Simulation summary

compound & symmetry & system & functional & remark & result \\
\hline
CdBe$_2$SeS$_2$ & Cc & - & MS0 & doubtful: it includes the strain energy of another functional's geometry & formation energy per atom -0.90 eV/atom \\
In$_4$As$_3$Sb & P-4m2 & S$_{\mathrm{As}}$ defect (site 2 of 2), 1 out of 12 & r2SCAN meta-GGA & doubtful & substitutional energy -0.30 eV \\
Cd$_2$SnBr$_6$ & C2/m & 2D slab, 1 layer thick & r2SCAN+D3(BJ) & - & formation energy per atom -1.09 eV/atom \\
Sn$_4$GeTe$_5$(100) surface & I4 & 9.8-Å-thick slab & DFT (PBEsol) & - & specific surface energy 0.32 J/m2 \\
Ca$_5$Ag$_4$Zn(110) surface & P4/mmm & 10.3-Å-thick slab & DFT (PBEsol) & - & E$_{vac}$ − E$_F$ 2.91 eV \\
Hf$_2$ScRu$_4$In & P2/m & - & HSE06 hybrid DFT & - & calculated band-gap energy 0.00 eV \\
MgCd$_2$Hg$_2$S$_5$(100) surface & I-4m2 & 4.1-Å-thick slab & HSE06 hybrid DFT & - & calculated band-gap energy 2.69 eV \\
CrPS$_4$ & C2/m & - & optB88-vdW & doubtful: it includes the strain energy of another functional's geometry & formation energy per atom -0.63 eV/atom \\
TaNb5As2P4 & P1 & W substituting for Ta, 1 in 4 & optB88-vdW & doubtful: it includes the strain energy of another functional's geometry & substitutional energy 1.09 eV \\
Fr2I6Th & No. 164 & - & PET-MAD-S 1.6 (machine-learned potential) & - & lowest zone-centre optic mode frequency (negative when imaginary) 13.16 cm^-1 \\
Rb3BAs2 & C2/c & (110) surface, 19.5 Å film & HISS & - & electron affinity χ 1.25 eV \\
InGaAlN$_3$ & Cc & Si$_{\mathrm{N}}$ defect (next to 1 Al, 2 Ga and 1 In), 16.7% Si-doped & mBJ & - & calculated energy separation between the highest filled and lowest empty states 0.000 eV \\
YHf$_2$N$_3$ & C2/m & C$_{\mathrm{N}}$ defect (site 1 of 2), 1 out of 15 & r2SCAN meta-GGA & - & substitutional energy 1.52 eV \\
Fe$_4$NiAl$_5$ & P4/mmm & - & EAM (force field) & - & stiffness matrix element C44 64.10 GPa; ν (Hill average) 0.305; v$_L$ (polycrystal) 5.046 km s⁻¹; aggregate shear-wave velocity V$_S$ 2.673 km s⁻¹; θ$_D$ from elastic constants 374.4 K \\
Hf$_4$O(110) surface & Fdd2 & 14.9-Å-thick slab & HSE06 hybrid DFT & - & E$_{vac}$ − E$_F$ 3.43 eV \\
SrCrF$_4$ & I4/mcm & Sr$_{\mathrm{i}}^{×}$ defect, 24-site supercell, all Δμ = 0 relative to the elemental phases & HSE06 hybrid DFT & - & E$_{form}$ 2.07 eV \\
Fr$_2$NbBr$_6$(110) surface & Fm-3m & 11.4-Å-thick slab & r2SCAN meta-GGA & - & average DOS within approximately ±0.2 eV of the Fermi level 1.438 states/eV per atom \\
Na$_2$NiO$_2$ & Immm & Al$_{\mathrm{Ni}}$ defect, 25% Al-doped, at a (100) biaxial strain of -0.5% (ordered structure's axes) & r2SCAN meta-GGA & - & calculated energy separation between the highest filled and lowest empty states 0.000 eV \\
Au$_8$AgIn$_2$(001) surface & Immm & 17.7-Å-thick slab & WC & - & average DOS within approximately ±0.2 eV of the Fermi level 0.324 states/eV per atom \\
AgP$_2$VS$_6$ & - & Mg$_{\mathrm{P}}$ defect in a sheet, 1 out of 4 & HSE06 hybrid DFT & not the ground state; doubtful & valence band maximum below the vacuum level 6.38 eV \\
Sc$_2$BiSe(10-10) surface & R-3m & 5.7-Å-thick slab & r2SCAN meta-GGA & - & average DOS within approximately ±0.2 eV of the Fermi level 0.588 states/eV per atom \\
YGaI4 & C2/m & sheet, 1 layer & rVV10 & - & hole eff. mass (directional harmonic avg.) 0.679 m_0 \\
Fe5Pd & P2/m & - & HSE06 hybrid DFT & - & average DOS within approximately ±0.4 eV of the Fermi level 0.449 states/eV per atom; spin polarization around the Fermi energy -43.98 %; maximum local spin moment 3.314 μB \\
Hf$_2$TaSe$_4$Te$_2$ & C2/m & - & SCAN+rVV10 & doubtful: it includes the strain energy of another functional's geometry & formation energy per atom -1.01 eV/atom \\